First-principles data

crystal; case; functional; remark; valence band maximum below the vacuum level [eV]
GaB3N2P2; sheet, -2% uniaxial strain in its plane, at right angles to a shortest lattice vector; DFT-PBEsol; -; 5.20
As4S3Te3; two-dimensional structure, both in-plane lattice constants changed by +1.5%; DFT (LDA); doubtful; 5.90
Ge2Bi2S5; two-dimensional structure; DFT (LDA); -; 6.02
germanium monoxide; two-dimensional structure; DFT (LDA); -; 5.59